DFT results

| Compound | Space group | System | Theory | Remark | Result | lab value |
|---|---|---|---|---|---|---|
| La3Zn2 | I4/mmm | (101) surface, 3.7 Å film | DFT-LDA | - | computed E_g 0.00 eV | - |
| MgNiSi | P4/nmm | (100) surface, 9.6 Å film | r2SCAN+rVV10 | - | WF 4.38 eV | - |
| InRhF6 | No. 148 | substitutional nickel on the rhodium site, 1-in-4 replacement | MS2 | - | maximum site-projected spin moment 1.964 μB | - |
| LaNiSiN | No. 129 | neutral lanthanum vacancy, 32 atoms per supercell, pure elements as reference | PET-OMat-S (machine-learned potential) | - | formation energy E_f 4.34 eV | - |
| Pb4SnSe4Te | No. 166 | - | AM05 | doubtful | electron effective mass m* 0.12 m_0 | - |
| ordered WSe0.5Te1.5 | No. 164 | neutral tellurium self-interstitial, 48-atom simulation cell | HSE06 hybrid DFT | doubtful: the cells may differ in a second way, such as a distortion that only some of them made, so their differences needn't come from the stated change | computed largest gap near E_F 0.390 eV; computed gap between the highest occupied and lowest unoccupied levels 0.390 eV | - |
| SrPdIn4 | No. 11 | substitutional silver on the palladium site, 1-in-4 replacement | r2SCAN meta-GGA | doubtful | energy of substitution 1.15 eV | - |
| EuI2 (100) | No. 62 | 12.1 Å thick layer | HISS | - | computed E_g 3.91 eV | - |
| Cd5Zn3Se6Te2 | No. 160 | - | rev-vdW-DF2 | - | computed gap between the highest occupied and lowest unoccupied levels 0.000 eV | - |
| Cu2HgSiS4 | No. 121 | - | DFT (PBEsol) | - | volume 18.8 A^3/atom | - |
| ScGe3 | No. 63 | neutral interstitial boron atom, 32-atom simulation cell | r2SCAN meta-GGA | - | average DOS within approximately ±0.4 eV of the Fermi level 0.268 states/eV per atom | - |
| YHfIr2 | No. 123 | substitutional sodium on the hafnium site, 1-in-8 replacement | r2SCAN meta-GGA | - | lattice parameter a 3.222 Å; c-axis lattice parameter 7.132 Å; average distance from the dopant site to its 8 nearest neighbors 2.865 Å; change in average atomic volume -0.776 % | - |
| hexagonal InGaO3 | - | substitutional sodium on the indium site, 1-in-6 replacement | DFT (PBEsol) | - | computed largest gap near E_F 1.655 eV; computed gap between the highest occupied and lowest unoccupied levels 0.000 eV | undoped InGaO3 (β-Ga2O3 type, C2/m): band gap 3.3 eV (approximate) |
| Ir2Rh9Co | No. 123 | neutral interstitial boron atom, 48 atoms per supercell, pure elements as reference | PET-OMat-S (machine-learned potential) | not the ground state | formation energy E_f -0.15 eV | - |
| MnFeSi (10-10) | No. 189 | 21.8 Å thick layer | HSE06 hybrid DFT | - | computed E_g 0.00 eV | - |
| Cu4Sb4Se3STe4 | No. 6 | - | PBEsol+D3(BJ) | doubtful: it includes the strain energy of another functional's geometry | ΔH_mix relative to CuSbSeTe (R-3m) and CuSbSTe (R-3m) 0.777 meV/atom | - |
| SrCaHgAs2 (100) | No. 36 | 8.7 Å thick layer | r2SCAN meta-GGA | - | electron affinity 3.24 eV | - |
| β-Al2TiO5 | No. 63 | substitutional tellurium on the aluminum site, 1-in-12 replacement | vdW-DF-cx | - | computed largest gap near E_F 1.942 eV; computed gap between the highest occupied and lowest unoccupied levels 0.000 eV | - |
| Y3Zn4Al7 | No. 12 | substitutional mercury on the zinc site (9-fold site), 1-in-12 replacement | optB88-vdW | doubtful: it includes the strain energy of another functional's geometry | energy of substitution 0.35 eV | - |
| Sc4InAlN6 | P2/m | neutral N vacancy (site 2 of 4), 24-atom cell, from the pure elements | DFT (PBEsol) | - | formation energy E_f 2.66 eV | - |
| Cs2PdSeTe | No. 44 | neutral cesium self-interstitial, 35-atom simulation cell | DFT (PBEsol) | - | computed largest gap near E_F 0.843 eV; computed gap between the highest occupied and lowest unoccupied levels 0.000 eV | - |
| CaHf2Ir2 (100) | No. 139 | 4.4 Å thick layer | r2SCAN meta-GGA | - | surface energy per unit area 1.56 J/m2 | - |
| Rh2P2SeS | No. 4 | - | mBJ | - | strong-absorption onset (α = 10 μm⁻¹) 2.113 eV; reflectance (589 nm) 47.65 %; n at 589 nm 5.422; extinction coefficient κ (λ = 589 nm) 0.432; n at 193 nm 1.700; extinction coefficient κ (λ = 193 nm) 2.238 | - |
| ScGaAl8N10 | No. 8 | - | BEEF-vdW | doubtful | orientationally averaged effective hole mass (harmonic average) 2.970 m_0 | - |
| Zr2AuAl2 | No. 12 | substitutional cadmium on the gold site, 1-in-6 replacement | HSE06 hybrid DFT | - | average DOS within approximately ±0.4 eV of the Fermi level 0.414 states/eV per atom | - |
| stannite-type Cu2HgSiTe4 | - | substitutional bismuth on the tellurium site, 1-in-16 replacement | DFT (PBEsol) | - | energy of substitution 0.99 eV | - |
| HfCo6Ge4Si2 | No. 149 | substitutional zinc on the germanium site (site 1 of 3), 1-in-12 replacement | DFT (PBEsol) | - | energy of substitution 0.72 eV | - |
| TiAu3Zn2 | P4/mmm | Li substituting for Zn, 1 in 8 | r2SCAN+D3(BJ)-ATM | - | energy of substitution -0.78 eV | - |
| Ag3Al | P-6m2 | (11-20) surface, 4.3 Å film | DFT (PBEsol) | - | WF 4.52 eV | - |
| Eu2CN2Cl2 | C2/m | - | r2SCAN meta-GGA | - | computed E_g 1.14 eV | - |
| Ru2BiO6 | No. 162 | neutral bismuth self-interstitial, 27-atom simulation cell | DFT (PBEsol) | - | average DOS within approximately ±0.4 eV of the Fermi level 0.683 states/eV per atom | - |
| Ag6SbAsO8 | No. 195 | - | HSE06 hybrid DFT | doubtful | computed E_g 0.78 eV | - |